When rhombohedral CaSb2SnO6 (R3, rhombohedral) is calculated with DFT-r2SCAN (remark: doubtful), the hole effective mass (harmonic mean over directions) is 2.384 m_0.

We ran DFT (LDA) on InGaTe5 (I-4) and found that its hole effective mass (harmonic mean over directions) is 0.258 m_0, its G_VRH is 19.41 GPa, its E_VRH is 46.37 GPa, its highest Gamma-point phonon wavenumber of the calculated cell is 215.3 cm^-1, its Poisson's ratio (Voigt–Reuss–Hill average) is 0.195 and its speed of sound (longitudinal, polycrystalline) is 2.824 km s⁻¹.

When rhombohedral silver lead phosphide AgPbP (R3m, rhombohedral) is calculated with WC (remark: doubtful: the gap is so narrow that the bands may be inverted), the hole effective mass (harmonic mean over directions) is 0.239 m_0.

We ran DFT-PBEsol on orthorhombic ordered RbCl0.2I0.8 (Immm, orthorhombic) and found that its hole effective mass (harmonic mean over directions) is 1.247 m_0, its G_VRH is 5.73 GPa, its E_VRH is 14.76 GPa, its Poisson's ratio (Voigt–Reuss–Hill average) is 0.287 and its speed of sound (longitudinal, polycrystalline) is 2.334 km s⁻¹.

When tetragonal barium hafnium nitride BaHfN2 (I-42d, tetragonal) is calculated with DFT-PBEsol, the hole effective mass (harmonic mean over directions) is 0.809 m_0, the G_VRH is 30.72 GPa, the E_VRH is 82.71 GPa, the elastic stiffness constant C11 is 186.5 GPa and the elastic stiffness constant C12 is 67.10 GPa.

When monoclinic cesium mercury tin sulfide Cs2HgSnS4 (C2, monoclinic) is calculated with DFT-PBEsol (remark: doubtful: two programs disagree under PBEsol), the hole effective mass (harmonic mean over directions) is 1.874 m_0.

We ran rSCAN on cubic Sr3CaSO3 (Pm-3m, cubic) and found that its hole effective mass (harmonic mean over directions) is 0.797 m_0.

We ran DFT-r2SCAN on tetragonal AlB2P2As (I-4m2, tetragonal) and found that its hole effective mass (harmonic mean over directions) is 0.288 m_0.

When monoclinic Al3Ga2Sb2As3 (Cm, monoclinic) is calculated with DFT-r2SCAN, the hole effective mass (harmonic mean over directions) is 0.198 m_0, the highest Gamma-point phonon wavenumber of the calculated cell is 354.7 cm^-1 and the energy relative to the composition-weighted average of Al5Sb2As3 and Ga5Sb2As3 in their Cm forms is -11.64 meV/atom.

When monoclinic ruthenium bismuth selenide RuBiSe (P21/c, monoclinic) is calculated with DFT-PBEsol, the hole effective mass (harmonic mean over directions) is 0.532 m_0, the G_VRH is 73.24 GPa, the E_VRH is 183.4 GPa, the Poisson's ratio (Voigt–Reuss–Hill average) is 0.252 and the speed of sound (longitudinal, polycrystalline) is 4.610 km s⁻¹.

We ran DFT-HSE06 on CaInAlCl2F4 (C2) and found that its hole effective mass (harmonic mean over directions) is 1.216 m_0 and its energy relative to the composition-weighted average of CaInAlF6 and CaInAlCl6 in their P312 forms is -23.17 meV/atom.

We ran DFT-HSE06 on monoclinic CsRb3Tl2In2Te4 (Pm, monoclinic) and found that its hole effective mass (harmonic mean over directions) is 0.817 m_0 and its energy relative to the composition-weighted average of Cs2TlInTe2 and Rb2TlInTe2 in their Pm forms is 1.187 meV/atom.

When MgBeZnTe3 (P3m1) is calculated with DFT-PBEsol, the hole effective mass (harmonic mean over directions) is 0.285 m_0, the G_VRH is 19.93 GPa, the E_VRH is 52.33 GPa, the elastic stiffness constant C11 is 75.68 GPa and the elastic stiffness constant C12 is 29.77 GPa.

When orthorhombic yttrium scandium indium nitride Y2ScInN4 (Pmmm, orthorhombic) is calculated with DFT-PBEsol, the hole effective mass (harmonic mean over directions) is 0.414 m_0, the G_VRH is 119.4 GPa, the E_VRH is 292.3 GPa, the Poisson's ratio (Voigt–Reuss–Hill average) is 0.224 and the speed of sound (longitudinal, polycrystalline) is 7.361 km s⁻¹.

When tetragonal AgInGa4Te4Se4 (P-42m, tetragonal) is calculated with DFT (LDA) (remark: doubtful: the gap is so narrow that the bands may be inverted), the hole effective mass (harmonic mean over directions) is 0.118 m_0.

When orthorhombic ordered Mg0.25Cd0.75As2 (C222, orthorhombic) is calculated with optB88-vdW, the hole effective mass (harmonic mean over directions) is 0.222 m_0.

When cubic strontium zirconium lead oxide Sr4Zr3PbO12 (Im-3m, cubic) is calculated with BEEF-vdW (remark: doubtful), the hole effective mass (harmonic mean over directions) is 1.368 m_0.

We ran DFT-r2SCAN on tetragonal TiSi2C3 (I-4m2, tetragonal) and found that its hole effective mass (harmonic mean over directions) is 0.699 m_0.

When monoclinic cesium rubidium iridium sulfide Cs2RbIr3S6 (Cm, monoclinic) is calculated with DFT-PBEsol (remark: doubtful), the hole effective mass (harmonic mean over directions) is 0.890 m_0.

We ran GAM on monoclinic BiSb3S4Te2 (Cm, monoclinic) and found that its hole effective mass (harmonic mean over directions) is 0.496 m_0.

When rhombohedral scandium magnesium oxide Sc2MgO4 (R3m, rhombohedral) is calculated with vdW-DF-cx+U, the hole effective mass (harmonic mean over directions) is 1.023 m_0.

We ran r2SCAN+D3(BJ) on LuAlNb2O8 (Cm) (remark: doubtful) and found that its hole effective mass (harmonic mean over directions) is 5.046 m_0.

When trigonal Sr3Se2Te (P-3m1, trigonal) is calculated with PBEsol+D3, the hole effective mass (harmonic mean over directions) is 0.419 m_0.

When monoclinic silver arsenide Ag3As11 (Cm, monoclinic) is calculated with DFT-PBEsol (remark: doubtful: the gap is so narrow that the bands may be inverted), the hole effective mass (harmonic mean over directions) is 0.444 m_0.

We ran DFT-r2SCAN on tetragonal silver titanium selenide Ag4TiSe4 (I-42m, tetragonal) and found that its hole effective mass (harmonic mean over directions) is 1.230 m_0.

When K3YNb2O8 (P-3m1) is calculated with DFT-r2SCAN, the hole effective mass (harmonic mean over directions) is 3.246 m_0.

When rhombohedral ordered Cs1.5Li1.5Bi (R-3m, rhombohedral) is calculated with DFT (LDA) (remark: doubtful), the hole effective mass (harmonic mean over directions) is 1.128 m_0.

We ran DFT (LDA) on monoclinic strontium calcium oxide Sr5CaO6 (C2/m, monoclinic) and found that its hole effective mass (harmonic mean over directions) is 0.804 m_0.

We ran DFT-r2SCAN on orthorhombic gallium aluminum arsenide GaAl2As3 (C222, orthorhombic) and found that its hole effective mass (harmonic mean over directions) is 0.221 m_0, its G_VRH is 45.66 GPa, its E_VRH is 113.9 GPa, its Poisson's ratio (Voigt–Reuss–Hill average) is 0.247 and its hardness (Vickers, empirical estimate) is 6.895 GPa.

We ran DFT-r2SCAN on rhombohedral Be2Zn3STe4 (R3m, rhombohedral) and found that its hole effective mass (harmonic mean over directions) is 0.297 m_0.

We ran rVV10 on monoclinic strontium magnesium iodide Sr2MgI6 (C2/m, monoclinic) and found that its hole effective mass (harmonic mean over directions) is 0.659 m_0, its G_VRH is 6.09 GPa, its E_VRH is 16.05 GPa and its Poisson's ratio (Voigt–Reuss–Hill average) is 0.319.

When tetragonal cesium sodium cadmium selenide CsNaCdSe2 (I-4m2, tetragonal) is calculated with DFT-PBEsol, the hole effective mass (harmonic mean over directions) is 0.456 m_0, the G_VRH is 11.93 GPa, the E_VRH is 30.16 GPa, the elastic stiffness constant C11 is 47.43 GPa and the elastic stiffness constant C12 is 12.14 GPa.